Formula	Space group	Method	Result
Rb2H	R-3m, No. 166	r²SCAN+rVV10	formation enthalpy -0.1 eV atom⁻¹
HfZr2Co	Cmcm	r2SCAN	volume per atom 20 Å³ per atom